1. Al adatom defect in free-standing monolayer h-BN: HSE06 (remark: such sites, shapes and spins missed their lab check) distance from the Al atom to its nearest neighbour, B (charge -1) 2.23 Å, Bader charge of the Al atom (charge -1) 0.41 e
2. zinc-blende BP (F-43m), interstitial Al: r2SCAN distance from the Al atom to its nearest neighbour, B (charge 0) 1.98 Å